GaAlSb2 [P3m1], (11-20) surface, 8.7 Å film / SevenNet-0+D3(BJ) (machine-learned potential) / surface energy per unit area 0.57 J/m^2
FePdNi [Imm2], (010) surface, 5.3 Å film / EAM (force field) / surface energy per unit area 1.70 J/m^2
titanium dioxide-II, (100)-oriented surface, 4.5 Å film / PET-OMat-S (machine-learned potential) / surface energy per unit area 0.99 J/m^2 [measured: TiO2 (rutile, P42/mnm): mean surface energy 2.2 J/m² (calorimetry)]
tetragonal platinum(II) oxide, (101)-oriented surface, 10.7 Å film / LDA (remark: doubtful: it includes the strain energy of another functional's geometry) / surface energy per unit area 1.20 J/m^2
Pd [Fm-3m], (111) surface, 11.2 Å film / PET-OMat-S (machine-learned potential) / surface energy per unit area 1.27 J/m^2 [measured: Pd (fcc, Fm-3m): mean surface energy 2.1 J/m²]
orthorhombic intermetallic CoFe [Cmmm], (100)-oriented surface, 9.9 Å film / LDA (remark: doubtful: it includes the strain energy of another functional's geometry) / surface energy per unit area 3.37 J/m^2
orthorhombic MoGeSi [Cmmm], (010)-oriented surface, 4.0 Å film / MACE-MPA-0 (machine-learned potential) / surface energy per unit area 1.64 J/m^2
GaAl2P2As [Imm2], (010) surface, 3.9 Å film / r2SCAN / surface energy per unit area 0.74 J/m^2
Al2GaInSb4(010) surface [#8], film 11.0 angstroms in thickness / PBE+D3 (remark: doubtful: it includes the strain energy of another functional's geometry) / surface energy per unit area 0.65 J/m^2
matlockite-type BaFI [P4/nmm], (100)-oriented surface, 6.9 Å film / PET-MAD-S 1.6 (machine-learned potential) / surface energy per unit area 0.41 J/m^2
tetragonal tungsten disilicide, (110)-oriented surface, 11.3 Å film / optB88-vdW (remark: doubtful: it includes the strain energy of another functional's geometry) / surface energy per unit area 2.35 J/m^2
orthorhombic intermetallic MgCd [Pmma], (110)-oriented surface, 6.9 Å film / r2SCAN (remark: doubtful: it includes the strain energy of another functional's geometry) / surface energy per unit area 0.80 J/m^2